Simulation summary

We ran r2SCAN, with a core hole on Ca₂SnTe₃ in I4/mmm (element: Ca) and found that its average Ca 2p3/2 core-electron binding energy (CEBE) in the core-hole approach is 346.46 eV and its maximum Ca 2p3/2 BE difference between sites is 0.00 eV.